Crystal & Case & Method & Remark & ε(-1/-2) − E$_{VBM}$ of bixbyite In$_{2}$O$_{3}$ [eV] \\
\hline
C on O's site near the interface of amorphous Al2O3 on bixbyite In2O3(001) & 0.4 Å into the amorphous Al2O3 from interface 1 & r2SCAN & one site in one model; one charge is only metastable; the same calculation in HSE06 missed its lab check & 1.71 \\